DFT results

- As vacancy near the interface of Al2O3 on cation-terminated In0.5Ga0.5As(001), in In0.5Ga0.5As, 7.9 Å from Al2O3/In0.5Ga0.5As interface 2, lower cation-terminated In0.5Ga0.5As(001) face, site coordinated by 2 Ga and 2 In: HISS (remark: one site in one model; one charge is only metastable; includes a wider rearrangement of the stack; the same calculation in HSE06 missed its lab check) -1/-2 CTL relative to the In0.5Ga0.5As VBM 1.37 eV